Calculated properties

LDA predicts that Lu$_2$ZnTiO$_6$ (space group R$\bar{3}$) has a hole effective mass (harmonic mean over directions) of 1.004 m0.
PET-OMAD-S+D3(BJ) (machine-learned potential) gives Si$_2$STe$_3$ (space group Cm) a V/N of 28.0 Å^3/atom.
mBEEF predicts that SrCuH$_3$ (space group Cmc2$_1$) has an electron effective mass of 0.58 m0.
r²SCAN gives o-hafnia (space group Pca2$_1$) (-4.5% uniaxial strain along [001], other dimensions held) an E$_{strain}$ of 29.41 meV per atom and a stress along the uniaxial loading direction (positive for tension) of -18.04 GPa.
r²SCAN+SOC gives FrPbF3 (space group R3c) an electron effective mass of 0.75 m0.
vdW-DF predicts that Cu$_2$MgSiO$_4$ (space group C2/m) has a calculated energy gap of 1.36 eV.
SCAN predicts that BaAg$_2$Ga (space group R$\bar{3}$m) has an E$_f$ of -0.30 eV/atom.
MACE-MPA-0 (machine-learned potential) predicts that NaHgSbTe4 (space group I-4) (remark: doubtful: it relaxed to a cell whose proportions differ from the given one's by over 8%) has a lowest zone-centre optic mode frequency (negative when imaginary) of 20.80 cm⁻¹.
PBEsol gives Al$_3$As$_2$N (space group Cmc2$_1$) an aggregate compressional wave velocity V$_P$ of 6.622 km s⁻¹, a v$_t$ (polycrystal) of 3.620 km s⁻¹ and a θ$_D$^el of 462.1 K.
AM05 gives HfPtPdCu (space group I$\bar{4}$m2) (+1.6% biaxial strain in the (001) plane) a V/N of 15.2 Å^3/atom.
HISS gives Au$_2$Ga$_2$S$_3$Se (space group C2) a V/N of 21.7 Å^3/atom.
HSE06+D3(BJ) gives CoV$_2$S$_6$ (space group C2/m) (on the lattice of MnV2S6) a largest atomic spin magnetic moment of 1.036 Bohr magnetons.
r²SCAN predicts that LiIrS$_2$ (space group P$\bar{3}$m1) has a mean phonon thermal conductivity κ$_{ph}$ at a temperature of 300 K of 13.72 W/m-K, a lattice thermal conductivity κ$_⊥$ (normal to c) at 300 K of 19.50 W/m-K, a c-axis lattice thermal conductivity at 300 K of 2.180 W/m-K and an orientation-averaged phonon thermal conductivity at 300 K for isotopically pure material of 13.87 W/m-K.
optB88-vdW predicts that B$_2$BrI$_5$ (space group Pm) (at 8 GPa) has a V/N of 26.4 Å^3/atom.
LDA predicts that cesium tellurate (space group I$\bar{4}$2m) (on the lattice of Rb2TeO4) has a lowest zone-centre optic mode frequency (negative when imaginary) of -68.58 cm⁻¹, an ε$_∞$ (isotropic average) of 2.472, a long-wavelength index of refraction (isotropic average) of 1.572 and a birefringence (n$_e$ − n$_o$) of -0.022.
MACE-MPA-0 (machine-learned potential) predicts that Y$_3$HfZn$_4$ (space group P4/mmm) has a bulk modulus of 58 GPa.